{"compound": "Ni-doped monoclinic ZrO₂ (P21/c) with Ni on 3.12% of cation sites and charge-compensating vacancies on 1.56% of O sites", "system": "σ = 0, single SQS configuration, Zr₃₁NiO₆₃", "method": "HSE06 on r2SCAN+rVV10 geometries", "remark": "not checked against measurements", "energy relative to the polar Pca21 phase [meV per formula unit]": -58.2}
{"compound": "InGaZnO₄ quenched into the amorphous state at 270 K ps⁻¹", "system": "O atom (bonded to 1 In, 1 Ga and 2 Zn; 2.84 Å from the defect) at an O vacancy holding two H (charge 0; as two H on metals; the missing O was bonded to 1 In, 1 Ga and 2 Zn; nearest metals Ga at 1.9 Å, Zn at 2.1 Å, Zn at 3.1 Å, In at 3.3 Å and In at 3.4 Å)", "method": "r²SCAN", "remark": "such values missed their lab check; a learned potential made the glass; includes a lasting rearrangement of the glass", "quadrupole coupling C_Q of ¹⁷O [MHz]": 2.90, "field-gradient asymmetry η": 0.81}
{"compound": "InAs (F-43m) with S on 3.7% of the As sites (6.6×10²⁰ cm⁻³)", "system": "periodic array of neutral dopants, at the undoped r2SCAN+rVV10 lattice, no spin-orbit coupling", "method": "LAK on r2SCAN geometries", "remark": "not checked against measurements", "shift of the valence band edge on doping (aligned at the host's cores) [eV]": -0.068, "spectral weight kept by the valence band edge [%]": 96, "share of the valence band edge on S [%]": 1.0, "shift of the conduction band edge on doping (aligned at the host's cores) [eV]": -0.136, "spectral weight kept by the conduction band edge [%]": 95, "share of the conduction band edge on S [%]": 2.4}
{"compound": "wurtzite Al0.75Sc0.25N with Hf on 6.25% of the cation sites and compensating vacancies on 2.08% of the cation sites", "system": "(0001) film at -1% biaxial strain, one quasi-random Al32Sc12Hf3N48 cell", "method": "r²SCAN", "remark": "not checked against measurements", "longitudinal sound speed along c at open circuit [km/s]": 8.39}
{"compound": "monoclinic hafnium oxide", "space_group": "P2₁/c", "system": "Va_O–Va_O center, q = +1, S = 1/2, 4-fold and 3-fold coordinated O sites with mean Hf–O distances of 2.20 and 2.08 Å, approximate C1 symmetry", "method": "HSE", "net spin on all the Hf atoms [electrons]": 0.71, "net spin on all the O atoms [electrons]": 0.29}
{"compound": "gas-phase reaction GeH2(PMe3) → GeH2 + PMe3", "method": "PBE0-D3(BJ)", "remark": "not checked against measurements", "bond dissociation enthalpy at 298 K [kJ/mol]": 159.0, "reaction entropy at 298 K and 1 bar [J/(mol K)]": 140}
{"compound": "Ti(NH)Br₂* dissociation to Ti(NH)Br* + Br* on the TiN(100) surface exposing both N and Ti", "method": "r2SCAN+rVV10//rev-vdW-DF2", "remark": "this method puts whole depositions too far uphill", "reaction energy (each species adsorbed separately) [eV]": 0.78}
{"compound": "gas-phase dissociative ionization e⁻ + InCl(OiPr) → In(OiPr) + Cl⁺ + 2 e⁻", "method": "r2SCAN-D4//ωB97X-D3(BJ)", "remark": "not checked against measurements", "thermochemical threshold energy at 0 K [eV]": 15.31}